{"formula": "NbFeSb", "sg": "F-43m", "case": "neutral Fe vacancy, 24-atom cell, from the pure elements", "xc": "SevenNet-l3i5 (machine-learned potential)", "energy of formation [eV]": 1.63}
{"formula": "2H-NbSe2", "sg": "P63/mmc", "case": "neutral O interstitial, 24-atom cell, Nb-rich", "xc": "DFT-PBE", "remark": "doubtful: it includes the strain energy of another functional's geometry", "energy of formation [eV]": -0.69}
{"formula": "In2Ga2Se3Te", "sg": "P3m1, trigonal", "case": "neutral selenium on the tellurium site, 32-atom cell, chemical potentials of the pure elements", "xc": "PBE+D3", "remark": "doubtful: it includes the strain energy of another functional's geometry", "energy of formation [eV]": -0.72}
{"formula": "Zr2In3Al3", "sg": "P-4m2", "case": "neutral In-on-Al antisite (next to 4 Al, 4 In and 4 Zr), 32-atom cell, from the pure elements", "xc": "SevenNet-0 (machine-learned potential)", "energy of formation [eV]": 0.33}
{"formula": "NbWS3Se", "sg": "P1, triclinic", "case": "neutral niobium on the tungsten site (next to 3 S and 3 Se), 24-atom cell, chemical potentials of the pure elements", "xc": "rVV10", "energy of formation [eV]": -0.83}
{"formula": "zinc blende AlN", "case": "neutral nitrogen self-interstitial, supercell of 32 atoms, under aluminum-rich conditions", "xc": "PET-OMat-S (machine-learned potential)", "remark": "doubtful", "energy of formation [eV]": 7.56}
{"formula": "NiSi2", "sg": "Fm-3m", "case": "neutral Si vacancy, 24-atom cell, Ni-rich", "xc": "PET-OMat-S (machine-learned potential)", "energy of formation [eV]": 0.38}
{"formula": "ordered HgSe0.5Te0.5", "sg": "P3m1, trigonal", "case": "neutral selenium on the mercury site (next to 1 Se and 3 Te), 36-atom cell, chemical potentials of the pure elements", "xc": "DFT-PBEsol", "energy of formation [eV]": 1.38}